Computed values

DFT (LDA) run on Ru₂Si (Fm3̄m), under 12 GPa (remark: without LO-TO splitting) finished: highest Γ-point phonon frequency = 445 1/cm
DFT (r2SCAN) run on Mn₂PdZr₃ (P4/mmm) (remark: without LO-TO splitting) finished: highest Γ-point phonon frequency = 262 1/cm